Calculated properties

SbBrCl₂F₆ in P1̄, triclinic | r2SCAN+D4 | net magnetic moment μ: 0.00 Bohr magnetons per atom
Rb₂Mn₃F₁₂ in R3̄m, rhombohedral | r2SCAN+U (remark: the magnetic order is undecided) | net magnetic moment μ: 0.65 Bohr magnetons per atom
CrAlGe in Fdd2, orthorhombic | r²SCAN | net magnetic moment μ: 0.00 Bohr magnetons per atom; vs expt.: CrAlGe (TiSi2 type, orthorhombic, Fddd): saturation moment per atom 0.138 μB (5 K, Arrott plot)
KEuS₂ in R3̄m, rhombohedral | r2SCAN+rVV10 (remark: the magnetic order is undecided) | net magnetic moment μ: 1.50 Bohr magnetons per atom
Na2SiO3 in C2/m | r²SCAN | net magnetic moment μ: 0.00 Bohr magnetons per atom
Fe₃As in I4/mmm, tetragonal | r²SCAN | net magnetic moment μ: 2.07 Bohr magnetons per atom
FeRuO₃ in Pc, monoclinic | r2SCAN+U | net magnetic moment μ: 0.20 Bohr magnetons per atom
Cs₂NiO₄ in Pnma, orthorhombic | r2SCAN+U | net magnetic moment μ: 0.00 Bohr magnetons per atom
TbAu3Cd3 in Fmm2 | r²SCAN (remark: 4f moments left out) | net magnetic moment μ: 0.00 Bohr magnetons per atom
Fe₂NiB₃ in P2₁/m, monoclinic | r²SCAN (remark: the magnetic order is undecided) | net magnetic moment μ: 0.64 Bohr magnetons per atom
La₃B₂N₄ in Immm, orthorhombic | r2SCANh | net magnetic moment μ: 0.00 Bohr magnetons per atom
B2 HfRu in Pm-3m | GGA-PBE | net magnetic moment μ: 0.00 Bohr magnetons per atom
BiCdO₂Br in Cmcm, orthorhombic | r2SCAN+D4 | net magnetic moment μ: 0.00 Bohr magnetons per atom
Ti₂SnS₅ in C2/m, monoclinic | r2SCAN+rVV10 | net magnetic moment μ: 0.00 Bohr magnetons per atom
MnBrCl in P2₁2₁2, orthorhombic | r2SCAN+U+rVV10 | net magnetic moment μ: 0.00 Bohr magnetons per atom
GaTiTe in I4/mmm, tetragonal | r²SCAN | net magnetic moment μ: 0.00 Bohr magnetons per atom